Computed values

formula	symmetry	system	theory	energy of formation [eV]
Cs2PbSn2Te4	C2/m, monoclinic	neutral Sn antisite on the Te site (SnTe) (5-fold site), 27-site supercell, all Δμ = 0 relative to the elemental phases	DFT (r2SCAN)	2.45